Within DD-PBE0+SOC, In3 N7 Sc4 (R-3m, no. 166) is found to have a computed energy band gap of 1.3 eV.

Within SevenNet-0 (machine-learned potential), F3 Tl1 V1 (Pm-3m, no. 221) is found to have a Debye temperature ΘD from the average sound velocity of 232.1 K.

Within AM05+U, Na2TiTeO6 (R3) is found to have an average ε∞ of 3.664, a static refractive index n(0) averaged over directions of 1.914 and a birefringence (ne − no) of -0.355.

Au1 S2 Sc1 (R-3m, no. 166) was studied in LDA, where its ΔHf equals -1.3 eV/atom.

ordered In0.25Ga0.25Al0.5P (P-42m, no. 111) was studied in PET-OMAD-S (machine-learned potential), where its lowest zone-center optical phonon frequency (negative if imaginary) equals 67.85 cm^-1.

Within r2SCAN0, ordered MgS0.5Te0.5 (I-42d, no. 122) (at a pressure of 1 GPa) is found to have an atomic volume of 27 Å^3/atom.

VCoSi (P-62m) was studied in HISS, where its average DOS within approximately ±0.2 eV of the Fermi level equals 0.091 states/eV per atom, its spin polarization near EF equals 4.66 % and its max. atomic spin moment ms equals 1.590 μB.

Within optB88-vdW, ordered V2Te0.5Se0.5 (Imma, no. 74) (remark: doubtful: it includes the strain energy of another functional's geometry) is found to have an energy of mixing ΔE_mix (reference states: V2Se and V2Te, both in space group P4/nmm) of -3.623 meV per atom.